rutile SnO2 (space group P42/mnm), Co on Sn's site, charge +1, spin 1, about C2v symmetry, nucleus: O with 1 Co at 1.99 Å and 2 Sn at 2.28 Å, 1.99 Å from the atom with the most spin; hybrid DFT (HSE06) (remark: the ground state is unsure); oxygen-17 hyperfine interaction tensor eigenvalue closest to zero: 35.3 MHz; principal component of A(¹⁷O) with the second-largest magnitude: 35.8 MHz; principal component of A(¹⁷O) with the largest absolute value: -157 MHz; core-polarization contribution to the ¹⁷O isotropic hyperfine coupling constant: 55.5 MHz
an extra Rh atom in borophosphosilicate glass with three B and two P to 14 Si, charge 0, mean over cells; DFT (r2SCAN) (remark: the glass is a bond-switching model); Bader net charge q_B of Rh at the initial site of the migration path: 0.31 e; M_tot (initial state of migration): 1 μB; nearest-neighbour distance of Rh in the initial state of migration: 1.95 Å; host strain energy at the start of the migration path: 5.21 eV
amorphous In-Ga-Zn oxide (In:Ga:Zn = 2:1:2), O atom (bonded to 1 In, 1 Ga and 1 Zn; 3.17 Å from the defect) at interstitial H (charge +1; as a hydroxyl; nearest metals Zn at 2.4 Å, Zn at 2.5 Å, Zn at 2.5 Å, In at 2.6 Å and In at 3.0 Å); DFT (r2SCAN) (remark: such values missed their lab check; a learned potential made the glass; includes a lasting rearrangement of the glass); C_Q(¹⁷O): -4.57 MHz; η_Q: 0.64
aqueous-phase hydrolysis of the Si-O linkage by water in the Si(OSiH3)(OH)2-OSiH3 cluster representing SiO2, no additional explicit waters, 1 M etchant, associative pathway; PBE0-D3(BJ)/SMD//B3LYP-D4 (remark: this method missed its lab check); Gibbs free energy of activation ΔG‡ at 25 °C for the greatest climb from the reactants or any previously reached minimum: 140.1 kJ/mol; log10 of the Eyring rate constant per bond (s⁻¹) in pure water at 25 °C: -11.8
Pca2₁ Hf0.25Zr0.75O2 with 3.12% Mg on cation sites, compensated by vacancies on 1.56% of O sites, 0 GPa, one Zr24Hf7MgO63 quasirandom supercell, spatially uniform +P to −P switching, cross-plane oxygen motion through Pbcm; r²SCAN+rVV10; cell volume per cation at the saddle point: 32.99 Å^3; computed E_gap (at the transition state): 3.78 eV
Zn diffusion along the Σ3(112)[1-10] symmetric tilt GB in fcc Rh; RPBE (remark: the same calculation in r2SCAN missed its lab check; may depend on the cell's width); barrier to zinc migration by an interstitial or interstitialcy mechanism along [11-1]: 1.08 eV
bare Co(0001) surface, band of the C-H stretch of CH bonded to two C (2 modes per cell) at the reacting site after the step aniline → NHPh* + H* (aniline dissociates at a bond to H), 0.8 nm² surface cell; rev-vdW-DF2 (remark: not checked against measurements; the product may have lower forms); per-cell infrared absorption intensity for light polarized normal to the surface: 0.0 km/mol
O vacancy with added F near the interface of SiO2 on the polar faces of 4H-SiC (model 3), 0.8 Å into the a-SiO2 from interface 1, (0001) Si face of 4H-SiC in contact with SiO2; DFT (r2SCAN) (remark: one site in one model; the passivant doesn't stay bonded at the defect; not checked against measurements); binding energy (positive if bound) relative to interstitial F 3.1 Å into the amorphous SiO2 (Fermi level at mid-gap of 4H-SiC): 1.26 eV; binding energy (positive if bound) relative to interstitial F 3.1 Å into the amorphous SiO2 (Fermi level at the CBM of 4H-SiC): 0.68 eV
wurtzite GaN (space group P63mc), B on Ga's site next to Fe on Ga's site, charge +1, spin 3, about C1 symmetry, nucleus: B with 3 N at 1.52 to 1.53 Å, part of the defect, 3.16 Å from the atom with the most spin; PBEsol on HSE06 geometries (remark: a state with opposed spins is lower; not HSE06's ground state); isotropic ¹¹B hyperfine coupling constant: 1.70 MHz; ¹¹B anisotropic hyperfine constant b (A∥ = a + 2b): 0.61 MHz; ¹¹B quadrupolar coupling constant C_Q: 3.39 MHz; Voronoi spin population of the atom: 0.017 electrons
bare Mo(110), band of the bend of CH bonded to two C and Mo (mixed with the C-C stretch of CH bonded to two C and Mo; bend of CH bonded to two C and two Mo; the higher in wavenumber of 2 such; one mode per cell) at the reacting site before the step C5H5* → C5H4* + H* (earlier: Cp is adsorbed alone), 1.1 nm² cell; r²SCAN+rVV10; contribution of the assigned motion to the band: 48 %
cubic indium sesquioxide, (Mo_In + V_In) complex, charge +1, spin 1/2, on the In site with 6 O at a mean 2.18 Å and the In site with 6 O at a mean 2.19 Å, about C1 symmetry, nucleus: Mo with 6 O at 1.75 to 2.20 Å, part of the defect, 5.45 Å from the atom with the most spin; PBEsol on HSE06 geometries (remark: not checked against measurements; this charge is never the stable one); ⁹⁵Mo nuclear quadrupole coupling constant: -6.61 MHz
3C-gallium(III) phosphide, (Si_Ga + Si_Ga) complex, charge +1, spin 1/2, about C2v symmetry, nucleus: Ga with 4 P at 2.35 to 2.37 Å, 7.66 Å from the atom with the most spin, mean of 2 alike; hybrid DFT (HSE06) (remark: rough, as it's sensitive to the k-mesh; the isotropic part lacks core polarization); smallest-magnitude principal value of the ⁶⁹Ga hyperfine tensor: 82.0 MHz; gallium-69 hyperfine parameter along the principal axis of second-strongest coupling: 83.1 MHz; ⁶⁹Ga principal hyperfine coupling constant (largest in magnitude): 90.1 MHz
pristine W(110), Si atom (in C8H21N2Si; bonded to 2 H and 2 N, and to 2 W of the surface) of reacted SiH2(NEt2)2 (split into C8H21N2Si (on W) and H (on W)), adsorption density 0.67 nm⁻²; r²SCAN ΔSCF on r²SCAN+rVV10 geometries (remark: not checked against measurements; other products may be lower); core-level Si 2p3/2 binding-energy shift (relative to Si bonded to 2 H and 2 N in gaseous SiH2(NEt2)2, after adding the adsorbate-free surface's work function): -0.52 eV; initial-state part of the Si 2p3/2 shift (relative to Si bonded to 2 H and 2 N in gaseous SiH2(NEt2)2, after adding the adsorbate-free surface's work function): 2.22 eV; final-state (screening) part of the Si 2p3/2 shift (relative to Si bonded to 2 H and 2 N in gaseous SiH2(NEt2)2, after adding the adsorbate-free surface's work function): -2.74 eV
reaction TiCpCl3* → Ti(cyclo[CCHCHCHCH])Cl3* + H* on Al-terminated γ-TiAl(110) precovered with 3.7 CH3CH(CH2)CH3 per nm², supercell area of 1.37 nm²; r²SCAN+rVV10//rev-vdW-DF2 (remark: the same calculation in rev-vdW-DF2 missed its lab check on clean surfaces' barriers; the surface itself rearranges; the energy of spin polarization is rev-vdW-DF2's; the layer rearranges into a higher form than its reference, and a lower one may exist; may include a further rebuilding of the surface; the slab's lower magnetic state isn't used; it binds differently on the clean surface); transition-state energy relative to that on the clean surface, both referenced to the gas phase: 1.19 eV
wurtzite aluminium nitride (space group P63mc, no. 186), (Ca_Al + Y_Al) complex, charge +1, spin 1, about Cs symmetry, nucleus: Al with 4 N at 1.85 to 1.95 Å, 1.95 Å from the atom with the most spin, mean of 2 alike; PBEsol on HSE06 geometries; ²⁷Al quadrupolar coupling constant: 8.14 MHz; Voronoi spin population of the atom: 0.002 electrons
Si(110) with adsorbed H covering the rest of the surface, band of the Ge-B stretch of BH2 bonded to Ge (one mode per cell) at the reacting site after the step BH3(g) → BH2* + H* (at two bonded surface atoms (bare Ge and bare Ge)), 1.3 nm² surface cell; rev-vdW-DF2 (remark: the product may have lower forms); average bond length for the stretching mode: 2.001 Å
elemental ruthenium (space group P63/mmc), pair of an off-centre F in a vacant Ru site and a substitutional S on the Ru site, supercell of 96 sites, pair distance 4.09 Å, ideal sites 4.27 Å apart, no shared host neighbours, F with 3 neighbouring Ru; PBEsol on rescaled r²SCAN geometries (remark: the same calculation in r2SCAN missed its lab check on indium's pairs in Cu and Ag; may include binding to the vacancy beside F; the interaction reaches far, so further shells and periodic images may matter); E_b (positive if bound): 0.038 eV
monolayer of WS2, one impact of a neutral 15 eV Ar atom, incident along the normal, on a line that passes 0.49 Å from S at the top and 1.42 Å from W 1.6 Å below the top, slab at 0 K, depths below the host's highest atom, negative above it; r²SCAN molecular dynamics (remark: one trajectory, not a mean); net potential-energy increase ΔE_p after 578.9 fs: 4.39 eV
zinc-blende GaAs (space group F-43m), Ga on As's site next to Mg on Ga's site, charge +3; DFT (r2SCAN) (remark: such values missed their lab check, which had only other elements; one k-point can split like atoms by about 0.3 eV); defect-induced change in the 2p binding energy of one gallium atom 2.5 Å from the center of the defect (initial-state model, relative to the perfect crystal): 0.95 eV; initial-state contribution to the Ga 2p XPS binding-energy shift from the pristine crystal, averaged over 2 atoms 2.6 Å from the defect centre: 0.96 eV; defect-induced change in the 2p binding energy of one gallium atom 3.8 Å from the center of the defect (initial-state model, relative to the perfect crystal): 1.22 eV; initial-state contribution to the Ga 2p XPS binding-energy shift from the pristine crystal, averaged over 3 atoms 4.0 Å from the defect centre: 0.74 eV
single Ar atom inserted into amorphous Ta36Si14N50, in one cell, at the most stable site, with nearby atoms N 2.69, Ta 2.72, Ta 2.75, N 2.78, N 2.88, N 2.88, Ta 3.11, Ta 3.38 Å away, without zero-point energy; RPBE on rescaled r²SCAN geometries (remark: not checked against measurements; a most stable site has a host atom moved to another place, and a lower one may have been missed; a learned potential made the glass); lowest solution energy per atom vs. Ar gas: 2.42 eV
monoclinic hafnium dioxide (space group P21/c, no. 14), (Mg_Hf + Sn_Hf) complex, charge -1, spin 1/2, about C1 symmetry, nucleus: Sn with 7 O at 2.04 to 2.36 Å, part of the defect, 2.21 Å from the atom with the most spin; hybrid DFT (HSE06) (remark: this charge is never the stable one; the isotropic part lacks core polarization); principal ¹¹⁹Sn hyperfine coupling constant of smallest magnitude: 109 MHz; intermediate-magnitude principal value of the ¹¹⁹Sn hyperfine tensor: 115 MHz; A(¹¹⁹Sn) principal value (largest in magnitude): 126 MHz
amorphous gallium-zinc oxide (5:1 Ga:Zn), O atom (neighbours Ga at 1.85 Å (which has 4 O), Ga at 1.89 Å (5 O), Ga at 2.06 Å (6 O)), pristine structure from quench run 6, 1 eV line broadening, absolute energy scale set by the measured peak of ZnO; r²SCAN with half a core hole (remark: such values missed their lab check; a learned potential made the glass); photon energy at which the O K-edge absorption cross section first reaches 0.25 Mb: 532.60 eV; center of gravity of the O K-edge absorption from 528 to 548 eV: 539.03 eV; location of the 1st of 4 maxima in the O K-edge absorption cross-section: 535.3 eV; energy of the 2nd of 4 maxima in the oxygen K-edge X-ray absorption spectrum: 538.0 eV; hν at O K-edge XAS peak 3 of 4: 541.0 eV; O K-edge XAS peak position (4th of 4 peaks): 543.2 eV
hafnium monocarbide (HfC) (space group Fm-3m, no. 225), vacancy-mediated migration of Ge, on the Hf sublattice, in a pair with one Hf vacancy; DFT (r2SCAN) (remark: not checked against measurements; activation energies built on it missed their lab check); 3D migration barrier: 5.09 eV; peak energy of the highest impurity–vacancy exchange step, measured from the most strongly bound impurity–vacancy pair: 1.83 eV
rutile GeO2 (P42/mnm) with W on 6.25% of the Ge sites (2.2×10²¹ cm⁻³), periodic array of neutral dopants, at the undoped r2SCAN lattice, site symmetry mmm, no spin-orbit coupling; TASK on r²SCAN geometries (remark: not checked against measurements; another form is close in energy, and other methods may prefer it); computed centroid of the second-lowest majority-spin impurity band in the band gap, measured from the valence band maximum: 3.10 eV; computed second-lowest majority-spin in-gap impurity band bottom above the VBM: 3.01 eV; computed upper edge of the second-lowest majority-spin in-gap impurity band relative to the VBM: 3.16 eV; occupation of the second majority-spin in-gap impurity band counted up from the lowest: 100 %; W weight of the second-lowest majority-spin in-gap impurity band: 70 %; percentage of the second-lowest-energy majority-spin dopant-induced gap band residing on atoms next to tungsten: 20 %